DFT results

Within PBEsol, substitutional Os on the Ta site at the 1/2⟨111⟩ screw dislocation in Ta (#229) (Burgers vector b = 1/2⟨111⟩, ξ = ⟨111⟩, linear defect density of 1 per 8.5 Å) is found to have a shortest bond length of Os at the dislocation core of 2.72 angstrom, a Löwdin Q(Os), core site of 0.25 e, a core-centre distance of the minimum-energy site of 5.8 angstrom and an excess Voronoi cell volume at its preferred segregation site in the solute-free core of -0.3 %.
Within PBEsol, Os_Al at the 60° 1/2⟨110⟩ dislocation in Al (#225) (1/2⟨110⟩(111) slip system, dislocation line along ⟨110⟩, one defect every 8.5 Å along the dislocation) is found to have a d_NN(Os) in the bulk of 2.75 angstrom and a Löwdin atomic charge on Os (bulk) of 0.17 e.